Task: estimate the PBEsol on r2SCAN+rVV10 geometries result for a Pca2_1 HfO$_2$ (011) slab in vacuum (12 cation layers) (P$_s$ along c, 1 × (OH⁻ on the + face, H⁺ on the − face) adsorbed per cell of area 37 Å²) (remark: not checked against measurements; sensitive to the arrangement of H).
Answer: vacuum level step across the film (positive-polarization side minus negative-polarization side) 1.31 eV

Task: estimate the r2SCAN on r2SCAN+rVV10 geometries result for a Pca2_1 Hf$_{0.5}$Zr$_{0.5}$O$_2$ (001) slab in vacuum (6 cation layers) (polar axis ∥ c, alternating Hf/Zr planes, 1 NH$_3$ added per face per 26 Å², +/− faces from as-cut P) (remark: not checked against measurements; the film left that phase as it relaxed, and what it became depends on the search; sensitive to the arrangement of H).
Answer: vacuum level step across the film (positive-polarization side minus negative-polarization side) 0.02 eV

Q: What does PBEsol on r2SCAN+rVV10 geometries give for a Pca2_1 ZrO$_2$ (001) slab in vacuum (6 cation layers) (1 adsorbed H$_2$O per face in a 27 Å² cell, negative face given 1 H⁺ taken from the positive face, polar direction c) (remark: not checked against measurements; sensitive to the arrangement of H)?
A: The vacuum level step across the film (positive-polarization side minus negative-polarization side) is 0.99 eV.